Calculated properties

With HSE, we obtain for the silicon self-interstitial in β-silicon nitride (charge -1, spin 1/2, about Cs symmetry, nucleus: N with 3 Si at 1.74 to 1.76 Å, 2.89 Å from the atom with the most spin) a principal ¹⁴N hyperfine value (smallest in size) of -0.84 MHz, a principal ¹⁴N hyperfine value (middle in size) of -1.04 MHz, a principal ¹⁴N hyperfine value (largest in size) of -1.46 MHz and a core-polarization part of the isotropic ¹⁴N hyperfine coupling of 0.24 MHz.